[r²SCAN] Ta4N3 (I4/mmm), Os migration by the interstitial mechanism, vacancy-ordered rock-salt structure: Bader charge on Os in the most stable configuration = -1.51 e, μ(Os) in the lowest-energy state = 0 μ_B, relaxation volume in the lowest-energy state = 18.7 Å3, nearest osmium-tantalum separation in the lowest-energy state = 2.32 angstrom
[r²SCAN] Nb2N (P-31m), N-site Os, the lowest of the inequivalent sites: Os Bader charge = -1.82 e, Os magnetic moment = 0 μ_B, trace of the relaxation volume tensor = 16.6 Å3, d_min(Os-Nb) = 2.33 angstrom
[r²SCAN] HfN (Fm-3m), Os migration by the vacancy mechanism, on N's site, paired with a vacancy of N: Bader charge on Os in the most stable configuration = -2.26 e, μ(Os) in the lowest-energy state = 0 μ_B, relaxation volume in the lowest-energy state = 18.2 Å3, nearest osmium-hafnium separation in the lowest-energy state = 2.41 angstrom